DFT results

r2SCAN+SOC gives neutral antisite lanthanum on the platinum sublattice (La_{Pt}) (site 1 of 2) in La5Pt2Sn (#69) (32-atom supercell) an electronic density of states near the Fermi level (within about 0.4 eV) of 0.952 states/eV per atom.